Computed values

r2SCAN predicts that a Zn atom (bonded to 4 O; 3.47 Å from the defect) at interstitial H (charge +1; as a hydroxyl; nearest metals Zn at 2.3 Å, Ga at 2.4 Å, Zn at 2.8 Å, Zn at 2.9 Å and Zn at 3.1 Å) in InGaZnO4 (amorphous, low density, 5.53 g/cm³) (remark: such values missed their lab check; a learned potential made the glass) has a ⁶⁷Zn quadrupole coupling constant (C_Q) of -18.3 MHz and an electric field gradient asymmetry parameter of 0.77.
HSE06 on r2SCAN geometries gives a Zn atom (bonded to 5 O; to 4 O without the defect; 3.49 Å from the defect) at an O vacancy holding two H (charge 0; as two H on metals; the missing O was bonded to 4 Zn; nearest metals Zn at 1.9 Å, Zn at 2.0 Å, Zn at 2.1 Å, Zn at 2.1 Å and Zn at 3.7 Å) in a-In–Ga–Zn–O with cation ratio In:Ga:Zn = 1:1:4 (remark: such values missed their lab check; a learned potential made the glass; includes a lasting rearrangement of the glass) a ⁶⁷Zn quadrupole coupling constant (C_Q) of 16.5 MHz.
HSE06 on r2SCAN geometries gives a Zn atom (bonded to 4 O; 3.72 Å from the defect) at an O vacancy (charge 0; the missing O was bonded to 2 In and 2 Zn; nearest metals Zn at 1.6 Å, Zn at 1.8 Å, In at 1.9 Å, In at 2.8 Å and Zn at 2.9 Å) in amorphous oxide of In and Zn in the atomic ratio 1:3 (remark: such values missed their lab check; a learned potential made the glass) a ⁶⁷Zn quadrupole coupling constant (C_Q) of -19.5 MHz.